Calculated properties

K2NiCl2F2 in I4/mmm; r²SCAN; magnetic moment per atom: 0.00 μB per atom
C5O10Rb4 in #38; HSE; calculated bandgap: 4.74 eV
K4PdSn4 in #23; r²SCAN; ρ: 3.77 g/cm³; cohesive energy per atom: 2.66 eV atom⁻¹
O3PbSi in #160; HSE; calculated E_g (direct): 5.21 eV